DFT results

| Crystal | Method | Remark | Result |
|---|---|---|---|
| non-crystalline boron magnesium silicon oxide (Mg/(B+Mg+Si) = 0.4, Si/(B+Mg+Si) = 0.1) | r2SCAN | a learned potential made the glass | static relative permittivity 6.20 |
| non-crystalline silicon barium boron oxide (Ba/(Si+Ba+B) = 0.3, B/(Si+Ba+B) = 0.09) | r2SCAN | a learned potential made the glass | static relative permittivity 7.66 |
| amorphous Zn76In24 oxide | r2SCAN | a learned potential made the glass | static relative permittivity 13.6 |
| amorphous Sn69In23Zn8 oxide | r²SCAN with HSE06's shift | a learned potential made the glass | optical constant n at 633 nm 2.096 |
| amorphous Si68Al26Ca6 oxynitride with 45% N | r2SCAN | a learned potential made the glass | static relative permittivity 7.36 |
| amorphous Ge5S60Se35 | r2SCAN | a learned potential made the glass | static relative permittivity 5.59 |
| amorphous Ti88Pb12 oxide | r²SCAN+rVV10 | a learned potential made the glass | dens. 4.628 g/cm^3; elastic modulus 95.1 GPa; average coordination number of the cations 5.66; average bond length 2.029 Å; energy of formation -3.13 eV/atom |
| non-crystalline SiON (35.5 at.% Si, 51.6 at.% O and 12.9 at.% N) | r2SCAN | a learned potential made the glass | ΔEf -2.458 eV/atom |
| amorphous Al58Si42 oxide | r²SCAN with HSE06's shift | a learned potential made the glass | calculated Tauc bandgap Eg 6.11 eV; optical constant n at 633 nm 1.599 |
| non-crystalline As-Se-Sb (38 at.% Se and 14 at.% Sb, balance As) | r2SCAN | a learned potential made the glass | static relative permittivity 14.2 |
| non-crystalline SiAlBON (25.2 at.% Si, 8.4 at.% Al, 8.4 at.% B, 23.2 at.% O and 34.8 at.% N) | r2SCAN | a learned potential made the glass | static relative permittivity 6.97 |
| non-crystalline silicon boron phosphorus oxide (B/(Si+B+P) = 0.25, P/(Si+B+P) = 0.25) | r²SCAN+rVV10 | a learned potential made the glass | dens. 2.214 g/cm^3; elastic modulus 51.7 GPa; average coordination number of the cations 3.83; average bond length 1.548 Å; energy of formation -2.66 eV/atom |
| amorphous As36Ge31Se33 | r²SCAN with HSE06's shift | a learned potential made the glass | optical constant n at 1550 nm 3.580 |
| amorphous Al84Si16 oxide | r²SCAN+rVV10 | a learned potential made the glass | dens. 3.008 g/cm^3; elastic modulus 136 GPa; average coordination number of the cations 4.48; average bond length 1.780 Å; energy of formation -3.16 eV/atom |
| non-crystalline Sb-S-Se (37 at.% S and 26 at.% Se, balance Sb) | r²SCAN+rVV10 | a learned potential made the glass | dens. 4.534 g/cm^3; elastic modulus 20.4 GPa; average bond length 2.553 Å; energy of formation -0.172 eV/atom |
| non-crystalline indium gallium zinc tin oxide (Ga/(In+Ga+Zn+Sn) = 0.29, Zn/(In+Ga+Zn+Sn) = 0.21, Sn/(In+Ga+Zn+Sn) = 0.17) | r²SCAN with HSE06's shift | a learned potential made the glass | optical constant n at 633 nm 2.037 |
| amorphous Zn38In31W20Sn11 oxide | r2SCAN | a learned potential made the glass | static relative permittivity 16.2 |
| amorphous Ta57La43 oxide | r2SCAN | a learned potential made the glass | static relative permittivity 20.3 |
| non-crystalline AlSiON (37.7 at.% Al, 4.7 at.% Si, 40.9 at.% O and 16.7 at.% N) | r²SCAN+rVV10 | a learned potential made the glass | dens. 3.138 g/cm^3; elastic modulus 178 GPa; average coordination number of the cations 4.35; average bond length 1.822 Å; energy of formation -2.60 eV/atom |
| non-crystalline SiAlCaON (25 at.% Si, 8.9 at.% Al, 6.5 at.% Ca, 39.4 at.% O and 20.3 at.% N) | r²SCAN with HSE06's shift | a learned potential made the glass | calculated Tauc bandgap Eg 5.36 eV; optical constant n at 633 nm 1.736 |
| non-crystalline hafnium niobium tantalum oxide (Hf0.85Nb0.08Ta0.07O2.075) | r2SCAN | a learned potential made the glass | static relative permittivity 19.5 |
| non-crystalline Te-Se-Ge (40 at.% Se and 5 at.% Ge, balance Te) | r²SCAN with HSE06's shift | a learned potential made the glass | optical constant n at 1550 nm 4.133 |
| non-crystalline Te-Si (33 at.% Si, balance Te) | r²SCAN+rVV10 | a learned potential made the glass | dens. 4.340 g/cm^3; elastic modulus 16.5 GPa; average CN 2.67; average bond length 2.542 Å; energy of formation 0.0188 eV/atom |
| non-crystalline aluminum calcium silicon oxide (Al0.78Ca0.12Si0.1O1.49) | r²SCAN+rVV10 | a learned potential made the glass | dens. 3.047 g/cm^3; elastic modulus 129 GPa; average coordination number of the cations 4.66; average bond length 1.885 Å; energy of formation -3.22 eV/atom |